First-principles data

When V₂Pd₃Au₃ [Fmmm] is calculated with OFR2, the formation energy per atom is -0.12 eV/atom. We ran DFT (PBEsol) on Ta2Pd3Au4 [C2/m] and found that its formation energy per atom is -0.28 eV/atom. We ran revTPSS on NaLaSi₂O₆ [P4/mmm] (remark: doubtful: it includes the strain energy of another functional's geometry) and found that its formation energy per atom is -2.79 eV/atom. We ran r2SCAN meta-GGA on Ti₃GaC [Pm3̄m] and found that its formation energy per atom is -0.74 eV/atom. We ran r2SCAN meta-GGA on Pt₄Rh [I4/m] and found that its formation energy per atom is -0.01 eV/atom. When Cr₃PtAu₄ [P2/m] is calculated with HSE06 hybrid DFT (remark: doubtful: it includes the strain energy of another functional's geometry), the formation energy per atom is -0.14 eV/atom. When AgSc₂CSn [P4/mmm] is calculated with vdW-DF (remark: doubtful: it includes the strain energy of another functional's geometry), the formation energy per atom is -0.35 eV/atom. When CuOF [C2/m] is calculated with SevenNet-0 (machine-learned potential) (remark: doubtful: it includes the strain energy of another functional's geometry), the formation energy per atom is -0.74 eV/atom. When ScAgHfSe4 [Imma] is calculated with DFT (PBEsol), the formation energy per atom is -1.19 eV/atom. We ran PET-MAD-S 1.6+D3(BJ) (machine-learned potential) on PoBiBr [P3m1] and found that its formation energy per atom is -0.57 eV/atom. When ordered Hf₀.₅Zr₀.₅S₁.₅Se₀.₅ [Pm] is calculated with r2SCAN+D3(BJ), the formation energy per atom is -1.80 eV/atom. We ran r2SCAN meta-GGA on YAu2SnAl [P4/nmm] and found that its formation energy per atom is -0.66 eV/atom. We ran PET-OMat-S (machine-learned potential) on CuAl₃As₂S₂ [P4̄m2] and found that its formation energy per atom is -0.62 eV/atom. When AlCo₂Cu₅ [C2/m] is calculated with r2SCAN meta-GGA (remark: doubtful: it includes the strain energy of another functional's geometry), the formation energy per atom is 0.01 eV/atom. We ran AM05 on Au2Pt7 [P-31m] and found that its formation energy per atom is 0.05 eV/atom. When BaGe₆ [Cmcm] is calculated with HSE06 hybrid DFT, the formation energy per atom is -0.15 eV/atom. We ran r2SCAN meta-GGA on CdCoC₄N₄Se₄ [I4̄] (remark: doubtful: it includes the strain energy of another functional's geometry) and found that its formation energy per atom is 0.13 eV/atom. When inverse Heusler Fe2CoSi [F-43m] is calculated with optPBE-vdW, the formation energy per atom is -0.31 eV/atom. We ran MACE-MPA-0 (machine-learned potential) on TiHf₂S₃Se₃ [R3] (remark: doubtful: it includes the strain energy of another functional's geometry) and found that its formation energy per atom is -1.37 eV/atom. We ran HSE06 hybrid DFT on Au₈Zn₃ [C2/m] and found that its formation energy per atom is -0.17 eV/atom. We ran r2SCAN meta-GGA on Cu₃In₂ [P3̄m1] and found that its formation energy per atom is -0.01 eV/atom. We ran DFT-LDA on Cr₃AlN₂ [P6₃/mmc] (remark: doubtful: it includes the strain energy of another functional's geometry) and found that its formation energy per atom is -0.49 eV/atom. We ran DFT (PBEsol) on YNi₂P₂ [Fddd] and found that its formation energy per atom is -1.02 eV/atom. We ran AM05 on Hf₄PdPtNi₂Si₄ [Pm] (remark: doubtful: it includes the strain energy of another functional's geometry) and found that its formation energy per atom is -0.86 eV/atom.